{"compound": "amorphous HfO2 with 6.7 OH per nm²", "system": "reaction C6H6N* + H2O → aniline + OH* at a full inhibitor layer of aniline (bound by aniline + OH* → C6H6N* + H2O; 4.2 per nm²), 1.19 nm² cell", "method": "r2SCAN+rVV10", "remark": "this method missed its lab check on layers' densities and losses; one patch of a glass that a learned potential made", "ΔEr for forming the adsorbed products from the non-interacting reactants [eV]": -0.67, "overall reaction energy, separated reactants to separated products [eV]": -0.20, "energy required to desorb the gaseous product [eV]": 0.48}